Simulation summary

[LAK] interstitial O in a stack of amorphous Al2O3 between Pt(111) electrodes, 1.5 Å from the electrode's outer plane at interface 2, 9.9×10¹³ per cm² (remark: one site in one model; includes a wider rearrangement of the stack; run without spin; only its sign was checked against measurements): shift of the electron barrier (positive if the effective work function rises) = 0.04 eV
[r²SCAN+rVV10] initially bare Ru(0001), after adsorbing 5.3 H per nm², 0.76 nm² cell (remark: from a provisional projection): mean ICOHP of the intact back bonds to Ru before the modification (surface Ru bonded to 1 H of the added atoms) = -1.57 eV, mean ICOHP of the intact back bonds to Ru after the modification (surface Ru bonded to 1 H of the added atoms) = -1.51 eV